Computed values

With PET-OMat-S (machine-learned potential), we obtain for LaRu2Si2N (I4/mmm, tetragonal) ([110] axis strained uniaxially by +3%) (remark: without LO-TO splitting) a highest zone-center phonon frequency of 971 cm⁻¹.
With DFT-PBEsol, we obtain for Ca3MgO4 (Cmmm) (+1.6% uniaxial strain along [001], other dimensions held) a computed band gap of 3.84 eV.
Calculations on HfTiNbSe6 (R3, rhombohedral) with HSE06+D3(BJ) yield a volume of 21.1 Å³ per atom.
Calculations on InMg5 (P4/mmm, tetragonal) with DFT-HSE06 yield an elastic constant C33 of 60.19 GPa, an elastic constant C44 of 21.30 GPa, a Poisson's ratio (Hill average) of 0.296, a longitudinal speed of sound in a polycrystal of 4.665 km/s, a transverse speed of sound in a polycrystal of 2.512 km/s and an elastic Debye temperature of 293.0 K.